* a-Ga-Zn-O (cation ratio Ga:Zn = 1:1), Ga atom (bonded to 4 O at 1.81 to 1.95 Å) (the lower in coupling of 2 such), melt-quench model no. 5, without defects: r2SCAN with semicore states (remark: such values missed their lab check; a learned potential made the glass) ⁷¹Ga C_Q -19.0 MHz
* a-Ga-Zn-O (cation ratio Ga:Zn = 5:1), Ga atom (bonded to 4 O; 2.39 Å from the defect) at interstitial H (charge +1; as a hydroxyl; nearest metals Ga at 2.4 Å, Zn at 2.6 Å, Ga at 2.6 Å, Zn at 3.1 Å and Ga at 3.1 Å): HSE06 on r2SCAN geometries (remark: such values missed their lab check; a learned potential made the glass; includes a lasting rearrangement of the glass) ⁷¹Ga C_Q 28.5 MHz
* amorphous In-Ga oxide (In:Ga = 1:2), Ga atom (bonded to 5 O; 3.41 Å from the defect) at interstitial H (charge -1; as H on metal; nearest metals Ga at 1.7 Å, In at 1.9 Å, In at 2.4 Å, Ga at 2.9 Å and Ga at 3.4 Å): r²SCAN (remark: such values missed their lab check; a learned potential made the glass; usually not the lowest form at this charge) ⁷¹Ga C_Q 17.2 MHz, EFG asymmetry parameter η 0.48
* amorphous Ga-Zn oxide (Ga:Zn = 2:1), Ga atom (neighbours O at 1.84, 1.86 and 1.89 Å; H at 1.56 Å; nearest metal Ga at 2.78 Å; 1.56 Å from the defect) at an O vacancy holding one H (charge -1; as H on metal; the missing O was bonded to 3 Ga; nearest metals Ga at 1.2 Å, Ga at 1.8 Å, Ga at 2.8 Å, Ga at 2.9 Å and Zn at 3.5 Å): HSE06 on r2SCAN geometries (remark: such values missed their lab check; a learned potential made the glass; metals trap two of the electrons) ⁷¹Ga C_Q 25.7 MHz, EFG asymmetry parameter η 0.62